Formula	Space group	Method	Energy separation ΔE to the next valence band [eV]
C16H10O2S	P-1, No. 2	r2SCAN+rVV10	0.05
RbAgH2Br4	I222, No. 23	r2SCAN+rVV10	0.38
ScNb3(PO4)6	R3, No. 146	r2SCAN	0.00
BaZn2As2	P-3m1	r2SCAN	0.00
KI2	I4/mmm, No. 139	r2SCAN+rVV10	0.04
Cs4AuBrF2	I4/mmm, No. 139	r2SCAN+rVV10	1.21
NaLiHgBr4	Imma, No. 74	r2SCAN+rVV10	0.01
c-zirconia	-	r2SCAN	1.31